Simulation summary

Calculations on an O vacancy in the interfacial region of orthorhombic Hf₀.₅Zr₀.₅O₂(100) on amorphous SiO₂ (3.3 Å into the amorphous SiO2 from interface 2, at a site bonded to 2 Si) with TASK (remark: one site in one model; the same calculation in HSE06 missed its lab check) yield a thermodynamic transition level (+2/0) with respect to the valence band maximum of orthorhombic Hf₀.₅Zr₀.₅O₂ of 0.85 eV.